Simulation summary

Compound; Symmetry; Case; Functional; Remark; Result
MgY₄Ga₃; P4/mmm, #123; Zn-on-Mg substitution (Zn_Mg), 1 in every 4 substituted; r²SCAN; -; DOS within ~0.4 eV of EF 0.500 states/eV per atom
Nb₅Se₄; I4/m, #87; -; BLYP; doubtful: it includes the strain energy of another functional's geometry; formation energy from the elements -0.51 eV per atom
CrCo4; I4/m; -; SevenNet-0 (machine-learned potential); -; "polycrystalline shear modulus in the Voigt-Reuss-Hill approximation 49.76 GPa; VRH-averaged elastic modulus E 133.5 GPa; C11 198.5 GPa; C12 115.2 GPa; C13 122.5 GPa; C33 155.8 GPa"
Fe₆Co₂PdPtNi₆; Fmm2, #42; -; PET-OMat-S (machine-learned potential); -; formation energy from the elements -0.06 eV per atom